| Compound | Space group | Case | experiment | Method | Remark | Result |
|---|---|---|---|---|---|---|
| Ta3N5 | - | (001) film, about 10 Å thick, with Sb for the outermost Ta | - | DFT-PBEsol | - | valence band maximum below the vacuum level 5.0 eV |
| Ni1 O6 Sr2 W1 | I4/m | N_O defect (6-fold site), 8.33% N | - | DFT (r2SCAN) | - | unit-cell parameter a 5.554 Å; unit-cell edge length c 7.838 Å; avg. dopant–NN distance (2 neighbors) 1.887 Å; relative change in volume per atom -1.513 % |
| Pb3 S1 Te2(100) slab | I4/mmm | 8.9 Å film | - | DFT (LDA) | - | theoretical E_g^dir 0.759 eV |
| hexagonal Y2O3(0001) slab | P-3m1 | 5.8 Å film | Y2O3 (Ia-3): electron affinity 1.84 eV | DFT-PBEsol | - | conduction band minimum below the vacuum level 2.5 eV |
| pyrite-type PtBi2 | Pa-3 | neutral Bi vacancy, 24-atom cell, Bi-rich | - | DFT (r2SCAN) | doubtful: it includes the strain energy of another functional's geometry | E_form 1.9 eV |
| Be2 Mn1 | P63/mmc | - | - | DFT-PBEsol | - | density of states within about 0.4 eV of the Fermi energy 0.629 states/eV per atom |
| NiFe | P-6m2 | (11-20) surface, 3.7 Å film | - | RPBE | doubtful: it includes the strain energy of another functional's geometry | surface energy σ 2.2 J/m^2 |
| MoSi2-type Hf2Cu | I4/mmm | neutral Hf_Cu defect, under -0.8% of biaxial strain in the (001) plane, 27-atom cell | - | DFT-PBEsol | - | mean radial displacement of the defect's first coordination shell (positive outward) 0.031 Å; largest displacement of a host atom 0.074 Å |
| orthorhombic SrCuO2(001) slab | - | 8.0 Å film | - | DFT (LDA) | - | surface energy σ 1.2 J/m^2 |
| Hf2TiVO8 | P-1 | - | - | DFT-PBEsol | - | maximum local spin moment 0.748 μ_B; excess enthalpy over a mechanical mixture of C2/m Ti3VO8 and C2/m Hf3VO8 4.420 meV per atom |
| Nb1 Se2 Ta1 Te2 | P-6m2 | As_Se defect, 1 in 8 | - | PBE+D3(BJ) | - | substitutional energy 1.5 eV |
| fcc Pt | - | - | - | DFT-PBEsol | - | density of states within about 0.2 eV of the Fermi energy 1.882 states/eV per atom; avg. Fermi velocity v_F 4.102 10⁵ m/s |
| antifluorite Rb2Se(110) slab | - | 5.7 Å film | - | DFT-PBE | - | theoretical E_g^dir 1.607 eV |
| CuAl2-type AgIn2(101) slab | - | 13.4 Å film | - | DFT-PBE | - | surface energy σ 0.5 J/m^2 |
| Ga2NbSbO8 | Cm | neutral Ga vacancy (site 2 of 2), 36-atom cell, from the pure elements | - | optB88-vdW | doubtful: it includes the strain energy of another functional's geometry | E_form 8.8 eV |
| C1 Si7 | Amm2 | neutral Si_C defect, 32-atom cell, C-rich | - | revPBE | doubtful: it includes the strain energy of another functional's geometry | E_form -1.8 eV |